{"formula": "LuEuGa2", "sg": "Pbcm, No. 57", "xc": "PBE+U", "maximum spin magnetic moment on a single atom [μ_B]": 6.750}
{"formula": "β-copper monoselenide", "xc": "DFT (PBE)", "calculated band-gap energy [eV]": 0.0}
{"formula": "W4Se5Te3", "sg": "P3m1, No. 156", "case": "+1.5% equibiaxial strain in (0001)", "xc": "PET-MAD-S 1.6+D3(BJ) (machine-learned potential)", "volume [Å3/atom]": 23}
{"formula": "Ge2TiSbTe5", "sg": "P3m1, No. 156", "case": "uniaxially strained by -2% along [11-20]", "xc": "rev-vdW-DF2", "maximum spin magnetic moment on a single atom [μ_B]": 0.792, "elastic strain energy [meV per atom]": 2.194, "uniaxial normal stress (compression negative) [GPa]": -1.131}
{"formula": "TaNbS3Se", "sg": "P3m1, No. 156", "xc": "revTPSS", "near-Fermi-level density of states (DOS, window half-width ≈ 0.2 eV) [states/eV per atom]": 0.817}
{"formula": "WPb2", "sg": "P6222", "case": "+2% biaxial strain in the (0001) plane", "xc": "EAM (force field)", "elastic strain energy [meV per atom]": 11.26, "⟨σ_∥⟩ (tension positive) [GPa]": 3.345}
{"formula": "Ga5Al3Se8", "sg": "P3m1", "xc": "MACE-MPA-0+D3(BJ) (machine-learned potential)", "remark": "without LO-TO splitting", "highest phonon wavenumber at q = 0 (without LO–TO splitting) [cm-1]": 397}
{"formula": "Co2Sn3O8", "sg": "R-3m, No. 166", "xc": "DFT (r2SCAN)", "maximum spin magnetic moment on a single atom [μ_B]": 2.610}